Calculated properties

Crystal	Space group	System	Functional	Remark	Result
amorphous oxide with a metal composition of In:Ga:Zn = 5:1:3	-	In atom (bonded to 6 O; 3.94 Å from the defect) at an O vacancy (charge +2; the missing O was bonded to 3 In and 1 Zn; nearest metals In at 2.3 Å, In at 2.3 Å, Zn at 2.6 Å, In at 2.6 Å and In at 3.7 Å)	HSE06 on r2SCAN geometries	such values missed their lab check, which had only other elements; a learned potential made the glass	C_Q (e²qQ/h) of ¹¹⁵In 209 MHz
pristine Rh(111)	-	Si atom (bonded to N and 3 C; one of 2 alike) of intact adsorbed SiMe3(NHSiMe3), adsorbate coverage of 1.01 per nm²	r2SCAN ΔSCF on r2SCAN+rVV10 geometries	its lab check passed, but had no case like this; at best metastable, as a reacted form is lower	Si 2p3/2 core-level binding energy (CLBE, Fermi-level reference, aligned to one measured peak) 100.28 eV
*CHCHCHCHC + *O → *CHCCHCHC + *OH on Ru(101̄1)	-	-	harmonic transition-state theory on RPBE//rev-vdW-DF2	-	log10 of the forward rate constant in s⁻¹ at 200 °C, per site at unit coverages -3.6; log10 of the forward rate constant in s⁻¹ at 300 °C, per site at unit coverages -0.7; log10 of the forward rate constant in s⁻¹ at 400 °C, per site at unit coverages 1.5; log10 k_b (s⁻¹ per site, unit coverages) at 300 °C 3.2
tetragonal rutile SnO₂	-	interstitial oxygen (Oᵢ), charge +1, spin 1/2, about C1 symmetry, nucleus: Sn with 6 O at 2.06 to 2.07 Å, 4.27 Å from the atom with the most spin	DD-PBE0 on HSE06 geometries	-	integrated spin magnetization in the atom's Voronoi volume 0.000 electrons
gas-phase reaction Sb(SiMe3)3 + HF → Sb(SiMe3)2F + SiHMe3	-	-	CCSD(T)//PBE0-D3(BJ)	not checked against measurements	reaction enthalpy ΔH_r at T = 298 K 37.0 kJ/mol
polar orthorhombic Hf₀.₅Zr₀.₅O₂ containing Ge on 3.12% of cation sites and uncompensated V_O on 3.12% of O sites	-	stress-free, one Zr₁₆Hf₁₅GeO₆₂ SQS, homogeneous ferroelectric reversal along the tetragonal-mediated path	r2SCAN+rVV10	-	transition-state cell volume normalised by the number of cation sites 33.65 Å^3; calculated energy band gap (at the transition state) 1.88 eV
gallium zinc oxide (amorphous, 1 Ga per 5 Zn)	-	O atom (bonded to 4 Zn; 2.80 Å from the defect) at interstitial H (charge -1; as H on metal; nearest metals Zn at 1.6 Å, Zn at 1.8 Å, Zn at 1.9 Å, Zn at 3.3 Å and Zn at 3.4 Å)	r²SCAN	such values missed their lab check; a learned potential made the glass; usually not the lowest form at this charge	¹⁷O quadrupole coupling C_Q (eQV_zz/h) 4.15 MHz; EFG asymmetry parameter η 0.48
Cu₂O(100) with a bridging OH density of 5.6 nm⁻², as a model of the native oxide on Cu	-	reaction O-H* + SiMe3(NMe2) → O-SiMe3* + HNMe2 (SiMe3(NMe2) = (dimethylamino)trimethylsilane), in-plane cell area 1.43 nm², pressure of the gas 10 Pa	transition-state theory on HSE06-D3(BJ)//r2SCAN+rVV10	r2SCAN+rVV10 missed its lab check on sticking probabilities	log10 of the site-normalized net reaction rate in s⁻¹ at 150 °C, with competing channels neglected -1.4; log10 of the site-normalized net reaction rate in s⁻¹ at 250 °C, with competing channels neglected -1.5; log10 of the site-normalized net reaction rate in s⁻¹ at 350 °C, with competing channels neglected -1.5; log10 of the site-normalized net reaction rate in s⁻¹ at 450 °C, with competing channels neglected -1.5
step with initial state SiC* and final state C* + Si* on Mo (110)	-	-	optB88-vdW//rev-vdW-DF2	not checked against measurements	energy change of the surface reaction, each species adsorbed on its own -0.32 eV
reaction Co(Me-amd)2(g) + 6 SiH2Cl2(g) → CoSi2(s) + 2 CH3NC(CH3)NCH2(g) + 4 SiHCl3(g) + 5 H2(g)	-	Me-amd: N,N'-dimethylacetamidinate	RPBE//rev-vdW-DF2	this method missed its lab check, putting depositions too far uphill	E_elec(products) − E_elec(reactants) 0.05 eV; free energy of reaction, ΔG_r, at 200 °C and a partial pressure of 1 bar for each gas -2.32 eV; free energy of reaction, ΔG_r, at 300 °C and a partial pressure of 1 bar for each gas -2.71 eV; free energy of reaction, ΔG_r, at 400 °C and a partial pressure of 1 bar for each gas -3.12 eV
elementary step CH₃C(C)CH* → CH₃CC* + CH* on NiAl(110) with mixed Al/Ni termination	-	-	harmonic transition-state theory on rev-vdW-DF2	this method missed its lab check on barriers	lg(k_fwd/s⁻¹) at 200 °C 1.6; lg(k_fwd/s⁻¹) at 300 °C 3.6; lg(k_fwd/s⁻¹) at 400 °C 5.1; log10 k_b (s⁻¹ per site, unit coverages) at 300 °C 3.9
amorphous SiO2 with 4.1 OH per nm²	-	reaction Ru(cymene)(chd) → Ru(cymene)* + chd (with further changes of bonds; Ru(cymene)(chd) = (1,3-cyclohexadiene)(p-cymene)ruthenium), 1.45 nm² cell, gas at 10 Pa	transition-state theory on HSE06-D3(BJ)//r2SCAN+rVV10	r2SCAN+rVV10 missed its lab check on sticking probabilities; a lower path may exist; one patch of a glass that a learned potential made; other bonds change too; the products lie above the transition state; the saddle may be that of another motion; the slab has a lower form; with estimated vibrations	Arrhenius E_a of the reaction from the adsorbed state at 250 °C 1.90 eV; log10(k/s⁻¹) from the adsorbed state at 250 °C -6.2; log10 of the reactive sticking probability at 250 °C -13.4
gas-phase reaction MoOCl3 → MoOCl2 + Cl	-	-	a collision-limit estimate on r2SCAN-D4//PBE0-D3(BJ)	not checked against measurements	log10 of the upper-bound first-order rate constant (s⁻¹) in the high-pressure limit at 200 °C -21.9; log10 of the upper-bound first-order rate constant (s⁻¹) in the high-pressure limit at 300 °C -15.2; log10 of the upper-bound first-order rate constant (s⁻¹) in the high-pressure limit at 400 °C -10.4
reaction ZrCl4* → ZrCl3* + Cl* on Si-terminated ZrSi2(021) (axes c < a < b)	-	-	harmonic transition-state theory on rev-vdW-DF2	this method missed its lab check on barriers; the barrier may be too low, as DFT didn't follow the whole path	lg(k_fwd/s⁻¹) at 200 °C 11.1; lg(k_fwd/s⁻¹) at 300 °C 11.5; lg(k_fwd/s⁻¹) at 400 °C 11.8; log10 k_b (s⁻¹ per site, unit coverages) at 300 °C 5.2; log10 of the reaction probability per gas-surface collision at 300 °C 0.0
added hydrogen atom in amorphous Pd₈₀Si₂₀	-	no ZPVE, mean of per-cell values	r²SCAN	this method missed its lab check on diffusion barriers; a learned potential made the glass	solution energy E_s per dissolved atom at the energetically preferred site, from H₂ gas -0.14 eV
wurtzite GaN	P63mc	Se on N's site, charge +1, atom: N with 4 Ga at 1.91 to 1.96 Å, 3.3 Å from the defect	r²SCAN	-	net Bader charge on N in the ground state -1.60 e; N Bader charge variation ΔQ with respect to the perfect lattice 0.01 e
chlorine at the asymmetric Σ9 (111)/(1̄1̄5)[11̄0] tilt boundary in face-centered cubic copper	-	areal solute density 1/1.00 nm⁻²	RPBE	only its sign in r2SCAN was checked against measurements	change in Griffith work of interfacial separation per solute atom (Rice-Wang, negative if embrittling), solute kept at the site where cleavage finds it -2.29 eV
MoOCl₄ adsorbed on TiN(111) with a full monolayer of O at the next N lattice sites and 1/3 ML H bonded to the O	-	1.08 intact molecules per nm²	vdW-DF2	an idealized termination; a bond of the surface opens	d_min(O_ads-Ti_surf) 1.95 Å
amorphous In-Ga-Zn oxide (In:Ga:Zn = 2:1:1)	-	In atom (bonded to 5 O; 2.70 Å from the defect) at interstitial H (charge +1; as a hydroxyl; nearest metals Zn at 2.5 Å, In at 2.6 Å, In at 2.7 Å, In at 2.9 Å and In at 3.2 Å)	r²SCAN	such values missed their lab check, which had only other elements; a learned potential made the glass	C_Q (e²qQ/h) of ¹¹⁵In 244 MHz; EFG asymmetry parameter η 0.79
amorphous oxide with a metal composition of In:Ga:Zn = 2:2:1	-	Zn atom (bonded to 4 O at 1.87 to 2.12 Å), sample 7, generated by quenching, no defect introduced	HSE06 on r2SCAN geometries	such values missed their lab check; a learned potential made the glass	C_Q(⁶⁷Zn) 28.9 MHz
monoclinic HfO2	P21/c	Sn on Hf's site next to a vacancy of O, on the O site with 3 Hf neighbours at a mean 2.08 Å, net spin 0 μB at charge +2 and 1 μB at charge +1, in a metastable form at charge +1	DD-r2SCAN	one charge is never the lowest (negative U); the host also self-traps holes; such values missed their lab check	emission FWHM at 0 K for hole capture in charge state +1 0.56 eV
the gas-phase dissociation Sn(O)Me2 → Sn(O)Me + CH3	-	-	CCSD(T)//ωB97X-D3(BJ)	not checked against measurements	energy required to break the bond at T = 0 K 2.43 eV
dangling bond on a Ge atom bound to three Si atoms in the vicinity of the unstrained Si₀.₇₅Ge₀.₂₅(001)–SiO₂ interface	-	0.5 Å into the Si0.75Ge0.25 from interface 2, total charge 0, reaction: Ge• + H2 → Ge-H + H	HISS	one path at one site in one model; the same calculation in HSE06 missed its lab check	initial-state energy on the reaction path, measured from the bare neutral dangling bond and isolated H₂ 0.01 eV; transition-state energy relative to the isolated neutral dangling bond and gas-phase H₂ 1.35 eV; ΔE(∞), reactants and products each at infinite separation 1.31 eV
gas-phase dissociative ionization e⁻ + AlMe3(NH3) → AlMe3⁺ + NH3 + 2 e⁻	-	-	B2GP-PLYP-D3(BJ)//ωB97X-D3(BJ)	not checked against measurements	0 K thermochemical limit for the reaction 9.82 eV
Pt	#225	under [110] uniaxial tensile stress	GGA-PBEsol	sensitive to the electronic smearing	σ_true at 7.5% tensile strain 1.52 GPa
Be + Br system (two neutral atoms in free space)	-	for the lowest-energy unrestricted determinant found	scalar-relativistic r2SCAN	-	mean-square total spin ⟨S²⟩ at a distance of 1.4 Å 0.75; mean-square total spin ⟨S²⟩ at a distance of 1.5 Å 0.75; mean-square total spin ⟨S²⟩ at a distance of 1.6 Å 0.75
cubic ZrN	-	diffusion of the C_{N}-V_{N} complex, path: the lowest for long-range travel	RPBE	a rival form or path lies close; not checked against measurements	volume of migration, defined as +∂E_m/∂p 5.2 Å^3; strain derivative of the migration barrier for biaxial strain in the (001) plane (tensile positive), minimum over orientations -367 meV/%; highest slope of migration energy vs. tensile biaxial strain in the (001) plane among hop orientations 1 meV/%; lower limit over orientations of the slope of hopping barrier versus tensile strain, uniaxial loading along [100] -151 meV/%; maximum strain derivative of the migration barrier over orientations, uniaxial stress along [100] (tensile strain positive) 152 meV/%
Si(100)-(2×1) with two H atoms per dimer, one at each end	-	C atom (in C12H30HfN3; bonded to 3 H and C; one of 6 alike) of the adsorbed product of the step Si-H* + Hf(NEt2)4 → Si-Hf(NEt2)3* + HNEt2, adsorbate coverage of 0.85 per nm²	r2SCAN ΔSCF on r2SCAN+rVV10 geometries	not checked against measurements; the product may have lower forms	core-level C 1s binding-energy shift (relative to C bonded to 3 H and C in gaseous Hf(NEt2)4) -0.09 eV; initial-state part of the C 1s shift (relative to C bonded to 3 H and C in gaseous Hf(NEt2)4) 0.88 eV; final-state (screening) part of the C 1s shift (relative to C bonded to 3 H and C in gaseous Hf(NEt2)4) -0.97 eV
Pt₂SrAs₂	#14	r2SCAN-relaxed structure, b < c < a	HSE	-	Fermi velocity averaged over the Fermi surface 4.62 ×10⁵ m/s
the reaction cyclo[CCCHCHCHCH]* → CCHCHCHCHC* on Si-terminated TiSi(210) (axes b < c < a)	-	-	harmonic transition-state theory on RPBE//rev-vdW-DF2	-	lg(k_fwd/s⁻¹) at 200 °C 0.1; lg(k_fwd/s⁻¹) at 300 °C 2.4; lg(k_fwd/s⁻¹) at 400 °C 4.0; log10 k_b(300 °C) in s⁻¹, backward reaction 5.7
gaseous SnH2F⁻	-	singlet, anion of: fluorodihydridotin	ωB97X-D3(BJ)	-	ZPE 0.344 eV
aqueous [Cu(C5H7O2)(H2O)4]⁺	-	octahedral, doublet, ligand bound by 2 carbonyl O; ligand, in any protonation state: acetylacetonate	B3LYP-D4/C-PCM with 12 explicit outer waters	-	mean bond length from Cu to the ligand's carbonyl O 1.964 Å; average Cu–O_w bond distance 2.250 Å; number of hydrogen bonds donated to outer-sphere water molecules 7; number of H-bonds accepted by the solute from the outer waters 5